Simulation summary

We ran rev-vdW-DF2 on SOCl₂ on the bare ruthenium (0001) surface (coverage 0.99 per nm², reacted: split into SO (on Ru) and 2 × Cl (on Ru), 2 S-Cl bonds opened) and found that its shortest bond from adsorbate S to surface Ru is 2.33 Å.
We ran transition-state theory on r2SCAN+rVV10 on the reaction P=O + HF → P(F)-OH of one molecule with one P=O bond in phosphosilicate glass (PSG) with P:Si = 1:8 (Si₃₂P₄O₇₄ model) (at one 1.45 Å bond picked as typical, with the attacked P bonded to O at 1.45, O at 1.57, O at 1.57 and O at 1.58 Å, and the double bond's O to 1 P) (remark: not checked against measurements; the glass is a bond-switching model; no tunnelling or back reaction) and found that its log₁₀ A (pre-exponential factor A in s⁻¹, with zero-point correction, 25 °C) is 12.7, its log10 of the reaction rate constant k in s⁻¹ at 400 °C, starting from the molecular precursor state beside the bond is 2.8, its lg r at 400 °C (reaction frequency r per bond in s⁻¹, gas uptake equilibrated at 1 bar) is 1.5, its log₁₀ A (pre-exponential factor A in s⁻¹, with zero-point correction, 400 °C) is 12.4, its log10 of the reaction rate constant k in s⁻¹ at 900 °C, starting from the molecular precursor state beside the bond is 6.8 and its lg r at 900 °C (reaction frequency r per bond in s⁻¹, gas uptake equilibrated at 1 bar) is 3.3.
We ran scalar-relativistic CCSD(T) on the isolated neutral B–Zn diatomic system (lowest electronic state found, relative to the separate atoms) (remark: not checked against measurements) and found that its interaction potential at an internuclear distance of 0.1 Å is 10546.6 eV, its interaction potential at an internuclear distance of 0.125 Å is 7329.2 eV, its interaction potential at an internuclear distance of 0.15 Å is 5314.2 eV, its interaction potential at an internuclear distance of 0.2 Å is 3018.2 eV, its interaction potential at an internuclear distance of 0.25 Å is 1856.3 eV and its interaction potential at an internuclear distance of 0.3 Å is 1222.8 eV.
We ran transition-state theory on optB88-vdW//r2SCAN+rVV10 on the reaction O-H* + HfCpCl3 → O-Hf(C5H5)Cl2* + HCl (HfCpCl3 = trichloro(cyclopentadienyl)hafnium) on amorphous Al₂O₃ film surface with an areal OH density of 7.2/nm² (1.11 nm² cell, gas at 10 Pa) (remark: r2SCAN+rVV10 missed its lab check on sticking probabilities; a higher saddle may lie on the way; a lower path may exist; one patch of a glass that a learned potential made; other bonds change too; the slab has a lower form; with estimated vibrations) and found that its decadic logarithm of the reverse reaction rate constant, k in s⁻¹, at 250 °C is 9.9 and its log10 of the reactive uptake coefficient at 250 °C is 0.0.
We ran LDA on La/Al co-doped CaTiO₃ perovskite (3 La replacing Ca and 3 Al replacing Ti per 8 f.u.) (one quasi-random cell, stress-free) (remark: not checked against measurements; the perovskite cell's tilts and polarity may come from its cation order) and found that its formation energy relative to 0.625 perovskite CaTiO₃ + 0.375 perovskite LaAlO₃ is 65.3 meV per formula unit.
When the band of the symmetric N-C stretch of CH3 bonded to N (mixed with the rock of CH3 bonded to N; 2 modes per cell) at the reacting site after the step N-H* + HfCp(NMe2)3 → N-Hf(C5H5)(NMe2)2* + HNMe2 on β-Si₃N₄(0001) covered with NH₂ (6.0 nm⁻²) and NH (6.0 nm⁻²) (1.5 nm² cell) is calculated with rev-vdW-DF2 (remark: such values missed their lab check in r2SCAN+rVV10; the product may have lower forms), the intensity-weighted mean harmonic frequency is 944 cm^-1.
When the reaction dmap* → CH3N(CH3)CH2C(CH3)O* + H* on Si-terminated NiSi2(111) (dmap: 1-dimethylamino-2-propoxide) is calculated with harmonic transition-state theory on r2SCAN+rVV10//rev-vdW-DF2 (remark: the same calculation in rev-vdW-DF2 missed its lab check on barriers; the barrier may be too low, as DFT didn't follow the whole path), the log10 of the forward rate constant in s⁻¹ at 200 °C is -1.7, the log10 of the forward rate constant in s⁻¹ at 300 °C is 0.9, the log10 of the forward rate constant in s⁻¹ at 400 °C is 2.8 and the lg(k_rev/s⁻¹) at 300 °C, site-normalised, unit coverages is 5.8.
We ran LDA on polar orthorhombic (Pca21) Hf0.5Zr0.5O2 with Ga on 3.12% of the cation sites and Ta on 3.12% of the cation sites (stress-free, one quasi-random Hf15Zr15GaTaO64 cell, single domain, axis 1 the long one and 3 along the polarization as counted from fluorite) (remark: not checked against measurements) and found that its C44 is 87 GPa, its C55 is 93 GPa and its C66 is 130 GPa.
When the etch step (*Si)GeCl3 + Cl(g) → *Si• + GeCl4(g) (Cl• breaking the last Ge-Si back bond, from the Ge side) on Si(111), with one H on each top Si atom (1.15 nm² cell) is calculated with RPBE//r2SCAN+rVV10 (remark: not checked against measurements; its electronic state is in doubt), the energy change on desorption of the gaseous product is -0.24 eV.
When the gas-phase reaction Si(CH3)3(OC(CF3)(CHC(CF3)(O))) → Si(CH2)(CH3)(OC(CF3)(CHC(CF3)(O))) + CH4 is calculated with rev-vdW-DF2//PBE0-D3(BJ) (remark: not checked against measurements), the molar enthalpy of reaction at 298 K is 109.5 kJ/mol.
When methylsilane adsorbed on clean germanium (100) surface with p(2×2) ordering of buckled dimers (1.28 nm² cell) is calculated with optB88-vdW//r2SCAN+rVV10 (remark: not checked against measurements), the molecular ΔE_ads (negative for binding) is -0.48 eV.
We ran r2SCAN+rVV10 on HF/m-ZrO₂(1̄11) at a coverage of 6.8 HF per nm², starting from the clean surface (1.33 nm² cell) (remark: a rebuilt layer, which a real surface needn't reach) and found that its mean net atomic charge (Bader) before modification, surface Zr that gains 1 added F neighbours is 2.65 e, its mean net atomic charge (Bader) after modification, surface Zr with 1 added F neighbors is 2.70 e, its initial mean bond distance to back-bonded O neighbours, intact bonds, for surface Zr that takes up 1 added F is 2.169 Å and its ⟨d(Zr–O)⟩ of the intact back bonds after modification for surface Zr bonded to 1 of the added F atoms is 2.169 Å.
We ran DD-RSH-CAM on a La substitutional on Ti (La_Ti) in rutile (titanium dioxide) (remark: this method missed its lab check) and found that its max. stable charge state q is 1 e and its lower limit of the stable charge states is -1 e.
We ran HSE06-D3(BJ)//r2SCAN+rVV10 on the reaction [C5H7O2]* + HfCl4 → Cl* + [C5H7O2]HfCl3* at a full inhibitor layer of acetylacetone (enol) (bound by Hacac + OH* → C5H7O2* + H2O; 3.1 per nm²), less one molecule per cell, on amorphous Ta2O5 with 4.7 OH per nm² (1.27 nm² cell) (remark: not checked against measurements; one patch of a glass that a learned potential made; the slab has a lower form) and found that its reaction energy from the separated reactants to the adsorbed products is -1.04 eV.
When an isolated pair of neutral As and Kr atoms (lowest electronic state found, relative to the separate atoms) is calculated with scalar-relativistic ωB97M-V (remark: not checked against measurements), the interaction potential at an internuclear distance of 3.5 Å is 0.037 eV and the interaction potential at an internuclear distance of 3.75 Å is 0.004 eV.
We ran a collision-limit estimate on CCSD(T)//PBE0-D3(BJ) on the gas-phase reaction [LuF3]2 → 2 LuF3 (remark: not checked against measurements) and found that its log10(k∞,max/s⁻¹) at 200 °C is -11.6, its log10(k∞,max/s⁻¹) at 300 °C is -6.3 and its log10(k∞,max/s⁻¹) at 400 °C is -2.6.
We ran PBE0-D3(BJ)/SMD//B3LYP-D4 with no outer waters and a literature proton hydration energy on the aqueous equilibrium [PtCl(OH)3(H2O)2] ⇌ [PtCl(OH)4(H2O)]⁻ + H⁺ (remark: the same calculation in ωB97M-V/SMD missed its lab check; the method's mean absolute error on like measurements is 4.1 log units) and found that its pKa (25 °C) is 5.4.
When SiH₃I adsorbed on the Co/Si-terminated CoSi(100) surface is calculated with rev-vdW-DF2 (remark: some starts fell apart, so it may be short-lived), the ZPE change on adsorption is 0.01 eV, the adsorbate net charge from Bader charge analysis is -0.08 e, the ΔΦ_ads at an area of 1.17 nm² per adsorbate is 0.08 eV and the upper end of the adsorbate's harmonic vibrational spectrum is 2115 cm^-1.
When the reaction [C2H3O2]* + Mo(MeCp)(CO)2(NO) → [C2H3O2]Mo(MeCp)(CO)(NO)* + CO (Mo(MeCp)(CO)2(NO) = dicarbonyl(methylcyclopentadienyl)(nitrosyl)molybdenum) at a full inhibitor layer of acetic acid (bound by AcOH → C2H3O2* + ½ H2; 7.4 per nm²) on clean W(110) surface (1.48 nm² cell, gas at 10 Pa) is calculated with transition-state theory on optB88-vdW//r2SCAN+rVV10 (remark: not checked against measurements; an unconfirmed saddle; with estimated vibrations), the log10 of the site-normalised net rate (s⁻¹) at 150 °C, parallel reactions not considered is -17.8, the log10 of the site-normalised net rate (s⁻¹) at 250 °C, parallel reactions not considered is -15.4 and the log10 of the site-normalised net rate (s⁻¹) at 350 °C, parallel reactions not considered is -13.7.
We ran B2GP-PLYP-D3(BJ)//ωB97X-D3(BJ) on F⁺ fragment ion production via e⁻ + AlF₂ → AlF + F⁺ + 2e⁻ in the gas phase (remark: not checked against measurements) and found that its minimum energy thermochemically required for the reaction at 0 K is 21.92 eV.
When gaseous SnBr (name: tin monobromide) is calculated with ωB97M-V without VV10//ωB97X-D3(BJ) (remark: not checked against measurements), the α_iso (static, electronic) is 11.1 Å^3.
When gaseous MoBr5 is calculated with ωB97M-V//PBE0-D3(BJ), the spin multiplicity 2S+1 of the electronic ground state is 2.
We ran HSE06 + transition-state theory with a kT/h prefactor on regular Si-Si bond near the SiO₂/Si(001) interface (0.2 Å into the amorphous SiO2 from interface 2, total charge 0, reaction: Si-Si + HCl → Si-Cl + H-Si) (remark: one path at one site in one model; an end point may not be fully relaxed; more than one step, with one saddle converged; the path dips below its end; not checked against measurements) and found that its log10 of the backward rate constant in s⁻¹, including ZPE correction, at 125 °C is 3.0 and its log10 of the backward rate constant in s⁻¹, including ZPE correction, at 400 °C is 7.3.
When Au₅Sr (P6/mmm) is calculated with r2SCAN (remark: not checked against measurements), the (ρ₀λ)_a, constant mean free path is 17.2 ×10⁻¹⁶ Ω m², the (ρ₀λ)_c, constant mean free path is 8.64 ×10⁻¹⁶ Ω m² and the product of bulk resistivity and electron mean free path, averaged over current directions, with constant mean free path is 12.9 ×10⁻¹⁶ Ω m².